We ran r²SCAN+rVV10 on Mg_4 cluster on the clean TiC(100) surface (lowest in energy among the heaped or upright isomers) and found that its shortest Mg-Mg internuclear distance in the cluster is 2.90 Å, its shortest interatomic distance to C in the surface is 2.16 Å, its total Hirshfeld spin moment of the cluster is 0.0 Bohr magnetons and its cluster–support adhesion energy, E$_{adh}$ (gas-phase cluster fixed in the adsorbed geometry as reference, positive for binding) is 3.98 eV. When an ordered monolayer of the phosphonic acid C12H27O3P (R-PO(OH)2 → RPO3H* + ½ H2, R = dodecyl) on clean Ti(0001) (areal density 3.37 nm⁻², 1-molecule supercell) is calculated with BEEF-vdW on rev-vdW-DF2 geometries (remark: not checked against measurements; r2SCAN+rVV10's magnetism here may be an artefact; without spin, though the layer may be magnetic), the energy of reaction per attached molecule starting from the unfunctionalised substrate and the gas (negative if downhill) is -4.25 eV. We ran r2SCAN meta-GGA on an unsupported 1.24-nm-thick nanosheet with (111) faces, made of Cu [Fm$\bar{3}$m, cubic] (6 atomic layers thick, top surface covered by an ordered chlorine overlayer at 9 atoms nm⁻², T = 300 K, current ∥ [1$\bar{2}$1]) (remark: not checked against measurements; the adsorbed atoms are so close that they probably repel and overlap) and found that its ballistic conductance per unit width at E − E$_F$ = -0.2 eV is 17.2 G₀/nm, its ballistic conductance per unit width at E − E$_F$ = -0.1 eV is 17.7 G₀/nm, its ballistic conductance per unit width at E − E$_F$ = +0.1 eV is 16.7 G₀/nm and its ballistic conductance per unit width at E − E$_F$ = +0.2 eV is 16.1 G₀/nm. We ran r²SCAN+rVV10 on rescaled rev-vdW-DF2 geometries on subsurface Cl interstitial at the Si-terminated NbSi$_2$(10$\bar{1}$2) surface (1.0 Cl atoms/nm², lowest-energy site 2.15–4.3 Å below the surface) (remark: the same calculation in rev-vdW-DF2 missed its lab check on pure metals; metastable, as a structure with a displaced host atom lies over 1 eV lower) and found that its formation energy of absorbed chlorine from HCl(g) with ½ H$_2$(g) as byproduct (negative means exothermic) is 6.41 eV. When the etch step (*N)2(*NH)SiH + H2O(g) → (*N)2SiH(OH)···*NH2 (H2O adding across the Si-N back bond (to *NH)) on β-Si$_3$N$_4$(0001) slab capped with 6.0 NH$_2$/nm² and 6.0 NH/nm² (1.50 nm² supercell) is calculated with RPBE//r²SCAN+rVV10 (remark: r2SCAN+rVV10 missed its lab check on barriers), the activation barrier relative to the adsorbed reactants is 1.88 eV. We ran r²SCAN ΔSCF on r²SCAN+rVV10 geometries on a Cl atom (bonded to Ti of the surface) of the adsorbed product of the step TiCl4 → TiCl3* + Cl* on clean TiN(100) surface (adsorption density 0.86 nm⁻²) (remark: not checked against measurements; not fully relaxed in its magnetic state; the product may have lower forms) and found that its BE(Cl 2p3/2) + Φ(adsorbate-free surface) − BE(Cl 2p3/2, Cl bonded to Ti in TiCl$_4$ gas) is -5.37 eV, its Cl 2p3/2 BE shift, initial-state part (adsorbate-free surface WF added, reference: Cl bonded to Ti in gas-phase TiCl$_4$) is -3.29 eV and its electronic relaxation part of the work-function-corrected chlorine 2p3/2 XPS shift vs. Cl attached to Ti in TiCl$_4$ vapour (Φ of the adsorbate-free surface added) is -2.08 eV. We ran r²SCAN-D4//ωB97X-D3(BJ) on the complex between the products CrO$_2$(NH$_2$NH)Cl and HCl of the gas-phase CrO$_2$Cl$_2$ + N$_2$H$_4$ protolysis (singlet state) (remark: not checked against measurements; spin-contaminated) and found that its 298 K enthalpy referenced to the isolated reactants is -43.9 kJ mol⁻¹. We ran transition-state theory on r²SCAN+rVV10 on a single Pd adatom at a close-packed step of Ir(100) (remark: this method missed its lab check on barriers) and found that its hopping rate per path for step descent at 25 °C is 1.2e-07 s⁻¹, its hopping rate per path for step descent at 100 °C is 0.00097 s⁻¹, its hopping rate per path for step descent at 250 °C is 27 s⁻¹ and its hopping rate per path for step descent at 400 °C is 7900 s⁻¹. When the reaction Sn(CH3CN)* + 4 F* → Sn vacancy + SnF4(CH3CN)(g) at a top Sn atom (originally bonded to 6 F) on SnF$_4$(001) (surface unit cell of 1.65 nm²) is calculated with rev-vdW-DF2//r²SCAN+rVV10 (remark: not checked against measurements), the desorption energy (E$_{des}$) of the etch product is 3.70 eV. When an O atom (neighbours In at 2.09 Å (which has 5 O), In at 2.10 Å (5 O), In at 2.23 Å (6 O); 2.7 Å from the defect) at an O vacancy holding one H (charge +1; as H on metal; the missing O was bonded to 2 In and 1 Ga; nearest metals Ga at 2.0 Å, In at 2.1 Å, In at 2.2 Å, In at 3.4 Å and In at 3.6 Å) in amorphous indium-gallium oxide (2:1 In:Ga) is calculated with HSE06 ΔSCF on r²SCAN geometries (remark: not checked against measurements; a learned potential made the glass; includes a lasting rearrangement of the glass; without the cell's charged background, about 0.2 eV higher per unit of positive charge), the O 1s XPS binding energy shift vs. the mean over O atoms in the defect-free film is -0.25 eV. When an O atom (bonded to 1 Ga and 3 Zn; 2.56 Å from the defect) at an O vacancy holding two H (charge +2; as one H on metal and a hydroxyl; the missing O was bonded to 1 Ga and 3 Zn; nearest metals Ga at 1.7 Å, Zn at 2.1 Å, Zn at 2.1 Å, Zn at 2.3 Å and Zn at 3.4 Å) in amorphous Ga-Zn oxide (Ga:Zn = 1:5) is calculated with r2SCAN meta-GGA (remark: such values missed their lab check; a learned potential made the glass), the ¹⁷O C_Q is -2.80 MHz and the asymmetry parameter η of the electric field gradient tensor is 0.86. When the chlorine-fluorine complex with each atom occupying its own ruthenium vacancy in an off-centre position in Ru [P6$_3$/mmc, hexagonal] (96-site cell, pair separation 4.37 Å (lattice sites 4.27 Å apart), no host neighbours in common, CN(Cl–Ru) = 3, CN(F–Ru) = 3) is calculated with r2SCAN meta-GGA, the shortest fluorine-ruthenium distance is 2.15 Å and the off-centre shift of fluorine relative to its lattice site is 0.74 Å. We ran HSE06 on r²SCAN+rVV10 geometries on a bilayer of α-In2Se3-type Al2Se3 (fourfold side up) on α-In2Se3-type Al2Se3 (fourfold side down) in AbBcA BaCcB stacking (sites lettered from the bottom, anions in capitals) (remark: not checked against measurements) and found that its VBM energy at 0.24 of the Γ→M path referenced to the vacuum level above is -5.124 eV, its proportion of the valence-band-edge state localised in layer 1 from the bottom is 56 %, its proportion of the valence-band-edge state localised in layer 2 from the bottom is 44 %, its E$_{CBM}$(M) − E$_{vac}$ (top side) is -2.798 eV, its layer 1 contribution to the CBM (layers counted from the bottom) is 30 % and its layer 2 contribution to the CBM (layers counted from the bottom) is 70 %. When an H atom (neighbours In at 1.81 Å (which has 4 O), In at 1.86 Å (4 O); nearest O at 2.15 and 2.73 Å) at interstitial H (charge -1; as H on metal; nearest metals In at 1.8 Å, In at 1.9 Å, In at 3.1 Å, In at 3.3 Å and Ga at 3.4 Å) in amorphous In-Ga-Zn oxide (In:Ga:Zn = 3:1:1) is calculated with HSE06 on r²SCAN geometries (remark: such values missed their lab check, which had only other elements; a learned potential made the glass; usually not the lowest form at this charge), the ²H NMR quadrupolar coupling parameter C_Q is 0.064 MHz and the asymmetry parameter η of the electric field gradient tensor is 0.32. When an additional He atom in a-Ti$_{35}$Al$_{15}$N$_{50}$ (in one cell, at the most stable site, with nearby atoms N 2.35, N 2.42, Al 2.46, Ti 2.48, N 2.50, N 2.50, N 2.56, N 2.59, Ti 2.59, Al 2.61, N 2.64, Ti 2.67, Ti 3.02, Ti 3.08 Å away) is calculated with r2SCAN meta-GGA (remark: a learned potential made the glass), the He Bader charge is -0.07 e, the est. partial vol. of He is 3.1 Å3, the change in the cell's magnetic moment on adding He is -0.05 Bohr magnetons and the maximum atomic displacement in the host (occurring for N) is 0.13 Å. When the fourth first-order saddle point for rupture of the Zr-O bond of the Zr(OH)$_3$-OZr(OH)$_3$ cluster (a model of ZrO$_2$) by H$_3$PO$_4$ in aqueous solution (1 further explicit water, etchant at 1 mol/L, a path on which the metal first binds the new group; at this point: Zr-O breaks) is calculated with B3LYP-D4/C-PCM, the Zr-O bond distance (bond to the leaving group) is 3.188 Å and the modulus of the imaginary frequency ω$_i$ is 75 1/cm. When the unimolecular decomposition Cr(CO)$_4$(N$_2$)⁻ → CO + Cr(CO)$_3$(N$_2$)⁻ in vacuum is calculated with ωB97M-V//ωB97X-D3(BJ) (remark: not checked against measurements; the double hybrid and the other functionals disagree), the dissociation energy at 0 K is 1.80 eV. We ran rev-vdW-DF2 on r²SCAN+rVV10 geometries on the reaction Zn-O + HBr → Zn-Br + H-O of one molecule with one Zn-O bond in vitreous InGaZnO$_4$ (at one 1.97 Å bond picked for a low product, with the attacked Zn bonded to 4 O, and the leaving O to 2 Zn and 2 In at angles of 84°, 113° and 166° to the bond) (remark: the same calculation in r2SCAN+rVV10 missed its lab check on reaction energies; a learned potential made the glass; other bonds change too; the search is unsure in glasses with a metal; the molecule falls apart with no barrier; the attacked bond doesn't fully break) and found that its Δ$_r$E relative to the infinitely separated molecule and glass, negative if exoergic is -0.65 eV. When a molybdenum interstitial in wurtzite GaN (charge +3, spin 3/2, about Cs symmetry, nucleus: N with 4 Ga at 2.02 to 2.07 Å and 1 Mo at 2.19 Å, 2.19 Å from the atom with the most spin, mean of 2 alike) is calculated with DD-PBE0 on HSE06 geometries, the isotropic hyperfine parameter A$_{iso}$ of ¹⁴N is 1.61 MHz, the dipolar hyperfine coupling T of ¹⁴N (A∥ = A$_{iso}$ + 2T) is -0.90 MHz, the quadrupolar coupling constant C$_Q$ for nitrogen-14 is -0.42 MHz and the N↑ − N↓ in the atom's Voronoi cell is 0.109 electrons. When a missing nitrogen atom next to aluminum-site hafnium in wurtzite AlN [P6$_3$mc, hexagonal] (charge +1, spin 1/2, about Cs symmetry, nucleus: Al with 4 N at 1.87 to 1.90 Å, 3.28 Å from the atom with the most spin, mean of 2 alike) is calculated with r²SCAN on HSE06 geometries, the quadrupole coupling constant C$_Q$(²⁷Al) is -2.66 MHz and the N↑ − N↓ in the atom's Voronoi cell is 0.003 electrons. When SiHF$_3$* → SiHF$_2$* + F* on Si-terminated HfSi(210) (b < c < a) is calculated with RPBE//rev-vdW-DF2 (remark: not checked against measurements), the energy of reaction with all species adsorbed separately is -0.20 eV. When initially bare α-Al2O3(1-102), after replacing 12.3 O per nm² by S (surface unit cell of 1.22 nm²) is calculated with HSE06//r²SCAN+rVV10 (remark: a rebuilt layer, which a real surface needn't reach), the valence band maximum of the slab's upper half relative to vacuum is -7.03 eV and the conduction band edge of the slab's upper half on the absolute (vacuum) scale is -3.15 eV. When FE o-phase HfO$_2$ (Pca2_1) containing clusters of adjacent substitutional Y atoms (12.5% of cations) and compensating O vacancies (3.12% of O sites) (uniform P → −P switching, polar ↔ spacer layer conversion, unstressed Hf$_{28}$Y$_4$O$_{62}$ cell) is calculated with r²SCAN+rVV10, the mean anion shift relative to the cation sublattice is 0.471 Å and the effective anion charge averaged over the switching path is -1.97 e. When As diffusion along the coincidence interface of Rh(111) with Al-terminated α-Al2O3(0001) (matched at 3:1 surface cells, rotated by 30°, Al2O3 strained by -2.2% and -2.2%) is calculated with r2SCAN meta-GGA (remark: this method missed its lab check; an idealized interface; the cell's two interfaces act on each other across the thin layer), the energy of As in the substitutional position above its ground-state configuration there is 0.00 eV and the relative energy of the substitutional As–vacancy pair on Rh sites, referenced to the most stable As state there is 0.11 eV. When the band of the bend of OH bonded to Si (mixed with the motion of the slab's own bonds; the lower in wavenumber of 2 such; one mode per cell) at the reacting site before the step O-H* + SiMe3Cl → O-SiMe2Cl* + CH4 on amorphous SiO$_2$ surface model (OH coverage = 4.1 nm⁻²) (1.5 nm² supercell) is calculated with DFT (PBEsol) (remark: not checked against measurements; one small patch, and a learned potential made the glass; less sure, as it couples to atoms that were held), the infrared intensity per cell for polarization perpendicular to the surface is 21 km/mol. When the reaction GeH3SiH3(g) + H* → SiH3* + GeH4(g) (exchange with a surface group; the two bonds swap partners) at a surface Ge atom on Ge(111)-H surface (surface cell area 1.25 nm²) is calculated with r²SCAN+rVV10, the length of the newly formed Si-Ge bond in the product is 2.39 Å. When one impact of a neutral 25 eV Xe atom on Br/Si(100)-(2×1) (two Br per dimer, one on each atom) (perpendicular incidence, target point 0.1 Å from the highest Si, line 0.77 Å from Br lying 2.1 Å above the top and 0.10 Å from Si lying at the top, substrate at 0 K) is calculated with r2SCAN meta-GGA (remark: not checked against measurements; one trajectory, not a mean), the reaction energy for initial slab + free projectile → relaxed slab + outgoing species at rest is 5.91 eV. We ran r²SCAN+rVV10 on an isolated Pt adatom on strained Al(111) (in-plane ε$_{xx}$ = ε$_{yy}$ = −1.5%) and found that its energy change upon incorporation by exchange with a surface atom is -0.776 eV. When the aqueous reaction in which water, with the aid of HF, breaks the Si-F bond on post-halogen-etch silicon (modeled as the cluster SiH(SiH$_3$)$_2$-F) (3 extra explicit H2O, [etchant] = 1 M, direct route, no adduct) is calculated with ωB97M-V/C-PCM//B3LYP-D4 (remark: this method missed its lab check), the G$_{rel}$ of the product complex (25 °C, reference: infinitely separated reactants) is 49.7 kJ mol⁻¹. When a surface Zn atom (bonded to 4 O; 1.4 Å below the adsorbate-free surface's top heavy atom) beside intact adsorbed SiMe3(NMe2) on hydroxylated wurtzite ZnO(0001), with 5.6 bridging OH per nm² (coverage 0.92 per nm²) is calculated with PBEsol ΔSCF on r²SCAN+rVV10 geometries (remark: its lab check passed, but had no case like this; the slab has an unscreened polarization field; the slab's own field lowers the top's lines by roughly 0.2 eV against the substrate's; a bond of the surface opens), the binding energy offset of the zinc 2p3/2 photoemission peak from the substrate's own peak is 0.53 eV. We ran r²SCAN+rVV10 on one N2 molecule in amorphous LaAlO3 (at one cell's bottleneck, in a ring of 5 Al and 5 O atoms, centred 1.68 Å from the nearest atom of the undisturbed glass, closest contact N to O 2.39 Å) (remark: a learned potential made the glass; bonds of the glass change) and found that its hop distance over the barrier is 4.3 Å and its greatest start-to-end displacement of an atom of the glass matrix in the activated hop is 0.8 Å. When Si-H bond oxidation by H$_2$O$_2$ in aqueous solution (Si cluster model Si(SiH$_3$)$_2$(OH)-H) (explicit solvation by 3 extra waters, 1 molar etchant, oxidation in more than one elementary step) is calculated with ωB97M-V/SMD//B3LYP-D4 (remark: this method missed its lab check), the Gibbs free energy of the intermediate (adduct) relative to the separated reactants at 25 °C is 76.2 kJ mol⁻¹ and the second transition-state free energy at 25 °C for oxygen–hydrogen bond formation with hydrogen transfer and cleavage of the Si–H and O–O bonds, referenced to infinitely separated reactants is 126.8 kJ mol⁻¹.